DFT results

When the band of the Si-O stretch of O bonded to Hf and Si (mixed with the Hf-O stretch of O bonded to Hf and Si; one mode per cell) at the reacting site before the step O-HfBr3* + NH3 → O-HfBr2(NH2)* + HBr (earlier: HfBr4 binds at O-H and loses Br as HBr) on OH-terminated α-cristobalite SiO<sub>2</sub>(101) with 4.9 single Si-OH groups per nm² (cell area 1.6 nm²) is calculated with DFT (PBEsol), the ⟨d⟩ of the stretching bonds is 1.630 Å.